{"compound": "Ag2AuAl", "space_group": "P4/nmm", "method": "DFT (r2SCAN)", "states at the Fermi level [per eV per atom]": 0.25}